Calculated properties

V_O with added F near the a-ZrO2/a-SiO2 interface, in the amorphous ZrO2, 0.3 Å away from interface 1 by TASK (remark: one site in one model; shallow levels aren't counted) => energetically favored charge state with the Fermi level at the top of the valence band of amorphous ZrO2 1 e, equilibrium charge state at EF = EC in a-ZrO2 -1 e